[r2SCAN on r2SCAN+rVV10 geometries] silanol-terminated SiO2 (α-cristobalite, (101) face) with 4.9 single ≡Si–OH sites per nm², C atom (in a molecule with no bond to the surface; bonded to N and 3 C; one of 2 alike) of intact adsorbed SiH2(NHtBu)2, areal coverage of 0.61 per square nanometer: Bader charge of C (ground state) = 0.37 e, Bader charge of C (with the core hole, counting its charge) = -0.71 e, adsorbate's gain of Bader electrons with the core hole (which overstates the charge transfer) = 0.07
[r2SCAN on r2SCAN+rVV10 geometries] bare monoclinic HfO2(-111), C atom (in C4H12NSi; bonded to 3 H and N; one of 2 alike) of reacted SiMe2(NMe2)2 (split into C4H12NSi (on Hf and O) and C2H6N (on Hf)), coverage 0.76 per nm² (remark: other products may be lower): Bader charge of C (ground state) = 0.31 e, Bader charge of C (with the core hole, counting its charge) = -0.78 e, adsorbate's gain of Bader electrons with the core hole (which overstates the charge transfer) = 0.14, range of the initial-state C 1s shifts over the like atoms (highest less lowest) = 0.07 eV
[r2SCAN on r2SCAN+rVV10 geometries] Mo(110) (clean surface), C atom (in C12H11Mo; bonded to 2 C, and to 3 Mo of the surface) of reacted Mo(C6H6)2 (split into C12H11Mo (on Mo) and H (on Mo)), areal coverage of 0.89 per square nanometer (remark: other products may be lower): Bader charge of C (ground state) = -0.47 e, Bader charge of C (with the core hole, counting its charge) = -1.23 e, adsorbate's gain of Bader electrons with the core hole (which overstates the charge transfer) = 0.99
[r2SCAN on r2SCAN+rVV10 geometries] clean α-Al2O3(0001) surface, C atom (bonded to H and 2 C) of intact adsorbed acetylacetone (enol), areal coverage of 0.73 per square nanometer (remark: at best metastable, as a reacted form is lower): Bader charge of C (ground state) = 0.19 e
[r2SCAN on r2SCAN+rVV10 geometries] adsorbate-free Si(100) with buckled Si-Si dimers in a p(2×2) arrangement, C atom (in C2H5; bonded to 2 H and C, and to Si of the surface) of reacted GaEt3 (split into C4H10Ga (on Si) and C2H5 (on Si)), areal coverage of 0.85 per square nanometer (remark: other products may be lower): Bader charge of C (ground state) = -0.60 e, Bader charge of C (with the core hole, counting its charge) = -1.35 e, adsorbate's gain of Bader electrons with the core hole (which overstates the charge transfer) = 0.24
[r2SCAN on r2SCAN+rVV10 geometries] Ru(0001) (clean surface), C atom (in C11H13Hf; bonded to 3 H and Hf, and to 3 Ru of the surface) of reacted HfCp2Me2 (split into C11H13Hf (on Ru) and CH3 (on Ru)), areal coverage of 0.99 per square nanometer (remark: other products may be lower): Bader charge of C (ground state) = -0.41 e, Bader charge of C (with the core hole, counting its charge) = -1.13 e, adsorbate's gain of Bader electrons with the core hole (which overstates the charge transfer) = 0.83